Simulation summary

Q: What does PBEsol give for CoIr9Ru2 in P4/mmm (biaxially strained by +1% in the (100) plane, cell otherwise fixed) (remark: doubtful)?
A: The magnetization M is 0.07 μB/atom.

Task: estimate the LDA result for In3FeZr2 in P63/mmc (remark: not the ground state).
Answer: magnetization M 0.36 μB/atom

Q: What does MS0 give for AlCo6 in R-3 (at 6 GPa)?
A: The magnetization M is 1.50 μB/atom.

Task: estimate the HLE17 result for Cr2TaZrC4 in R-3m.
Answer: magnetization M 0.57 μB/atom

Q: What does HSE06 give for Mn6SiC2F6 in P-31m?
A: The magnetization M is 1.60 μB/atom.

Task: estimate the r²SCAN result for Ti2NaCl6 in P-31m.
Answer: magnetization M 0.33 μB/atom

Q: What does BEEF-vdW give for NiCuO2 in C2/m (magnetic configuration: parallel)?
A: The magnetization M is 0.25 μB/atom.

Q: What does r²SCAN give for FeB2 in P6/mmm?
A: The magnetization M is 0.80 μB/atom.

Task: estimate the HSE06 result for Pt4Pd4Fe in C2/m.
Answer: magnetization M 0.75 μB/atom

Q: What does SCAN give for Y3TiN in Pm-3m (remark: doubtful)?
A: The magnetization M is 0.78 μB/atom.

Task: estimate the rev-vdW-DF2+U result for C10H22MnN4O16P4 in P-1 (at 2.5 GPa).
Answer: magnetization M 0.09 μB/atom

Q: What does PBEsol give for AlPdNi2 in P4/mmm (fixed PdPt2Al cell)?
A: The magnetization M is 0.17 μB/atom.

Task: estimate the PBEsol result for Tl2LiMnH6 in P-3m1 (on the lattice of Cs2LiMnH6).
Answer: magnetization M 0.21 μB/atom

Task: estimate the HISS result for VBa2O3 in C2/m (fixed Sr2VO3 cell).
Answer: magnetization M 0.00 μB/atom

Q: What does r²SCAN give for Ti3VCrN5 in R3m (+2% biaxial strain in the (0001) plane, other dimensions held)?
A: The magnetization M is 0.38 μB/atom.

Q: What does mTASK give for IrNiCo8 in P3m1?
A: The magnetization M is 1.58 μB/atom.

Q: What does r²SCAN give for Co2SrGeP in Cm?
A: The magnetization M is 0.15 μB/atom.

Q: What does BEEF-vdW give for Pb4Au3CuEu2 in C222?
A: The magnetization M is 1.41 μB/atom.

Task: estimate the PBEsol+U result for Ba3HfMn2O9 in P3m1.
Answer: magnetization M 0.00 μB/atom

Task: estimate the r²SCAN result for SnCoFeCuGe in Pmma (up-up-down-down antiferromagnetic order).
Answer: magnetization M 0.00 μB/atom

Task: estimate the vdW-DF-cx result for C4H8CuN2O4 in P21/c (at 6 GPa).
Answer: magnetization M 0.05 μB/atom

Q: What does TM give for ZnFeMnMo in F-43m (fixed MoMnFeAl cell)?
A: The magnetization M is 0.23 μB/atom.

Task: estimate the LDA result for CrRhNi2 in F222 (-2.4% biaxial strain in the (001) plane).
Answer: magnetization M 0.00 μB/atom

Q: What does HSE12s give for Cu4Co3Fe3 in P3m1 (fixed Fe3Co3Pd4 cell)?
A: The magnetization M is 1.66 μB/atom.

Task: estimate the r²SCAN result for CoPb2TeO6 in R-3 (+3.6% strain applied along the [0001] axis).
Answer: magnetization M 0.30 μB/atom

Q: What does mBJ give for MnCuO2 in P-1 (-2% strain applied along the [100] axis)?
A: The magnetization M is 0.00 μB/atom.

Task: estimate the PBEsol+SOC result for Pt3Mo in Pm-3m (-1.5% isotropic strain within the (001) plane).
Answer: magnetization M 0.32 μB/atom

Task: estimate the r²SCAN result for ReCsF6 in R-3.
Answer: magnetization M 0.25 μB/atom

Q: What does HSE06 give for MnMg6As2 in P-62m (P-62m-ordered, unlike-pair fraction 50%)?
A: The magnetization M is 0.47 μB/atom.

Q: What does r²SCAN give for Ni5Mn in Imm2 (remark: not the ground state)?
A: The magnetization M is 0.40 μB/atom.

In experiments on Fe5Gd3O12 (Ia-3d), the saturation moment per atom is 0.8 μB (garnet).
Q: What does PBEsol give for Fe5Gd3O12 in Ia-3d (remark: doubtful: the run may have ended in a false, metastable or unconverged electronic or spin state)?
A: The magnetization M is 1.90 μB/atom.

Task: estimate the r²SCAN result for Co4Fe3Si in P4/mmm.
Answer: magnetization M 1.94 μB/atom